Calculated properties

According to r²SCAN, Tb3SnN [Pm-3m] has a density of 9.12 g/cm³ and a states at Fermi level of 0.51 per eV per atom.
At the r²SCAN+rVV10 level, PaOF3 [P2/m] shows a density of 4.70 g/cm³, an energy above competing phases of 51 meV/atom and a cohesive energy of 6.41 eV/atom.
At the r²SCAN+rVV10 level, Rb2MgSiS4 [Fddd] shows a density of 2.58 g/cm³, an energy above competing phases of 58 meV/atom and a cohesive energy of 3.93 eV/atom.
At the r²SCAN+rVV10 level, Cs2KAlAs2 [Pccm] shows a density of 3.96 g/cm³, an energy above competing phases of -22 meV/atom and a cohesive energy of 2.76 eV/atom.
At the r²SCAN level, Zr3GeO8 [I-42m] shows a density of 5.97 g/cm³, an energy above competing phases of 2 meV/atom and a cohesive energy of 6.91 eV/atom.
At the r²SCAN+U level, Na3Co2Fe2O8 [P2/m] shows a density of 4.49 g/cm³.
At the r²SCAN level, defect chalcopyrite CdAl2S4 [I-4] shows a density of 3.07 g/cm³, an energy above competing phases of -42 meV/atom and a cohesive energy of 4.03 eV/atom. In experiments on it, the density is 3.06 g/cm³ (thiogallate).
At the r²SCAN+U level, Co3O(PO4)2(OH) [P1] shows a density of 4.02 g/cm³ and an energy above competing phases of 48 meV/atom.
At the r²SCAN+rVV10 level, Cs2Ag2CrS4 [Ibam] shows a density of 4.73 g/cm³ and a cohesive energy of 3.53 eV/atom.
According to r²SCAN, RbZn2P3 [Imm2] has a density of 3.72 g/cm³, an energy above competing phases of 216 meV/atom, a cohesive energy of 2.53 eV/atom and a states at Fermi level of 0.26 per eV per atom.
At the r²SCAN level, Ni2Ga [P63/mmc] shows a density of 9.05 g/cm³, an energy above competing phases of 31 meV/atom, a cohesive energy of 4.35 eV/atom and a states at Fermi level of 0.39 per eV per atom.
At the r²SCAN level, Sc4NiPt [I422] shows a density of 6.05 g/cm³, an energy above competing phases of 78 meV/atom, a cohesive energy of 5.02 eV/atom and a states at Fermi level of 0.97 per eV per atom.
According to r²SCAN+rVV10, TlMo3Te3 [P63/m] has a density of 8.04 g/cm³, an energy above competing phases of -87 meV/atom and a cohesive energy of 4.32 eV/atom.
According to GGA-PBE, NaOH [Pnma] has a density of 1.75 g/cm³ and a cohesive energy of 3.47 eV/atom. In experiments on NaOH (Cmcm), the density is 2.03 g/cm³ and the cohesive energy is 999.75 kJ/mol (298 K).
According to GGA-PBE, NbV2Co3Sb3 [Imm2] has a density of 7.99 g/cm³, an energy above competing phases of 8 meV/atom, a cohesive energy of 4.75 eV/atom and a states at Fermi level of 1.15 per eV per atom.
According to r²SCAN, CaPt6B3 [P-6m2] has a density of 13.24 g/cm³, a cohesive energy of 6.02 eV/atom and a states at Fermi level of 0.29 per eV per atom.